Computed values

- a regular Hf-O bond near the interface of orthorhombic HfO2(100) on amorphous SiO2, 0.6 Å into the orthorhombic HfO2 from interface 1, total charge 0, reaction: Hf-O + H2 → Hf-H + H-O: r2SCAN + harmonic transition-state theory (remark: one path at one site in one model; only H's modes are counted, with one too many at the saddle; no tunnelling; not checked against measurements) kinetic isotope effect on the forward rate, hydrogen over deuterium (at 125 °C) 1.0, kinetic isotope effect on the forward rate, hydrogen over deuterium (at 400 °C) 1.2, kinetic isotope effect on the reverse rate, hydrogen over deuterium (at 125 °C) 2.2, kinetic isotope effect on the reverse rate, hydrogen over deuterium (at 400 °C) 1.5
- perovskite BaTiO3 with 1 Bi and 1 Na both substituting for Ba per 8 formula units, lowest-energy config. found, stress = 0, SG Cm, pseudocubic a ≤ b ≤ c: PBEsol on r2SCAN+rVV10 geometries (remark: not checked against measurements; functionals give different space groups) mean Born effective charge of Ba along a 2.76 e, mean Born effective charge of Ba along b 2.76 e, mean Born effective charge of Ba along c 2.86 e, mean Born effective charge of Bi along a 4.68 e, mean Born effective charge of Bi along b 4.68 e, mean Born effective charge of Bi along c 3.90 e
- m-HfO2, Cu(i)-Al(Hf) complex, charge -1, spin 1/2, about C1 symmetry, nucleus: O with 4 Hf at 2.13 to 2.28 Å, 3.04 Å from the atom with the most spin: HSE06 (remark: this charge is never the stable one) isotropic ¹⁷O hyperfine coupling a -13.2 MHz, axial ¹⁷O hyperfine coupling b (A∥ = a + 2b) -7.03 MHz, quadrupole coupling eQVzz/h of ¹⁷O -0.38 MHz, field-gradient asymmetry η 0.60, net spin on the atom (in its Voronoi cell) 0.068 electrons, net s spin on the atom (in its PAW sphere) 0.002 electrons
- Pt(111) with one fcc-bound O atom per four top-layer Pt atoms (2×2 periodicity), C atom (in C5H4N; bonded to H, N and C) of reacted pyridine (split into C5H4N (on O and Pt) and H (on Pt)), 0.94 nm⁻² coverage: r2SCAN ΔSCF on r2SCAN+rVV10 geometries (remark: its lab check passed, but had no case like this; other products may be lower) core-level C 1s binding energy (from the Fermi level, calibrated to one measured line) 284.66 eV